Q: What does r²SCAN give for Ag2PtPd9 (P4/mmm)?
A: The N_4d(EF) of Pd in states/(eV·Pd atom) is 1.23, the N_5d(EF) of Pt in states/(eV·Pt atom) is 1.40 and the N_4d(EF) of Ag in states/(eV·Ag atom) is 0.10.

Q: What does r²SCAN give for AlGa3IrSr (Pmma)?
A: The N_4d(EF) of Sr in states/(eV·Sr atom) is 0.20, the N_5d(EF) of Ir in states/(eV·Ir atom) is 0.23, the N_4s(EF) of Ga in states/(eV·Ga atom) is 0.019, the N_4p(EF) of Ga in states/(eV·Ga atom) is 0.24 and the N_3p(EF) of Al in states/(eV·Al atom) is 0.12.

Q: What does r²SCAN give for AlNi6W (P4/mmm)?
A: The N_5d(EF) of W in states/(eV·W atom) is 1.77, the N_3d(EF) of Ni in states/(eV·Ni atom) is 0.61 and the N_3p(EF) of Al in states/(eV·Al atom) is 0.46.

Task: estimate the r²SCAN result for InRh8Ca3 (R3m).
Answer: N_3d(EF) of Ca in states/(eV·Ca atom) 0.11, N_4d(EF) of Rh in states/(eV·Rh atom) 1.20, N_5s(EF) of In in states/(eV·In atom) 0.074 and N_5p(EF) of In in states/(eV·In atom) 0.077

Q: What does r²SCAN give for Al2Cu4Zr (P21/m)?
A: The N_4d(EF) of Zr in states/(eV·Zr atom) is 1.13, the N_3d(EF) of Cu in states/(eV·Cu atom) is 0.11 and the N_3p(EF) of Al in states/(eV·Al atom) is 0.37.

Task: estimate the r²SCAN result for CuAgAu2 (Pmm2).
Answer: N_3d(EF) of Cu in states/(eV·Cu atom) 0.10, N_4d(EF) of Ag in states/(eV·Ag atom) 0.046 and N_5d(EF) of Au in states/(eV·Au atom) 0.063

Q: What does r²SCAN give for RhAcSbO (P4/nmm)?
A: The N_6d(EF) of Ac in states/(eV·Ac atom) is 0.14, the N_5f(EF) of Ac in states/(eV·Ac atom) is 0.054, the N_4d(EF) of Rh in states/(eV·Rh atom) is 0.62, the N_5s(EF) of Sb in states/(eV·Sb atom) is 0.006, the N_5p(EF) of Sb in states/(eV·Sb atom) is 0.38 and the N_2p(EF) of O in states/(eV·O atom) is 0.033.

Task: estimate the r²SCAN result for V2CP MAX phase.
Answer: N_3d(EF) of V in states/(eV·V atom) 0.72, N_2p(EF) of C in states/(eV·C atom) 0.072 and N_3p(EF) of P in states/(eV·P atom) 0.094